Sb2Te3, recoiling Te atom, tetradymite structure, PKA bonded to 3 Sb, 140-atom supercell at 0 K, r2SCAN+rVV10 lattice, recoil about 3° off a bond axis, pointing away from that neighbour, 86° from the nearest bond direction, 122° from the c axis, impact parameter 1.2 Å with the Te atom 3.7 Å ahead, single trajectory at 11.9 eV recoil energy / r2SCAN molecular dynamics / time of maximum E_pot 210.5 fs / PKA displacement at the potential energy maximum 3.70 Å / closest approach between any two antimony atoms in the cell 3.62 Å / Sb–Te distance of closest approach in the simulation cell 2.50 Å / closest approach between any two tellurium atoms in the cell 2.19 Å